DFT results

When gaseous WCl2(NH2) (name: amidodichlorotungsten) is calculated with ωB97M-V//ωB97X-D3(BJ) (remark: a ground state's spin is unsure), the W 5d character of the excess-electron orbital in the relaxed anion is 58 %, the W 6s character of the excess-electron orbital in the relaxed anion is 35 %, the excess-electron MO fraction outside the free atoms' occupied AO shells (optimized anion) is 5 % and the excess-electron orbital RMS radius (optimised anion) is 2.0 angstrom. When gaseous WH2F3 (name: trifluorodihydridotungsten) is calculated with ωB97M-V//ωB97X-D3(BJ) (remark: a ground state's spin is unsure; spin-contaminated), the W 5d character of the excess-electron orbital in the relaxed anion is 80 %, the W 6s character of the excess-electron orbital in the relaxed anion is 12 %, the F 2p character of the excess-electron orbital in the relaxed anion is 4 % and the excess-electron orbital RMS radius (optimised anion) is 1.4 angstrom.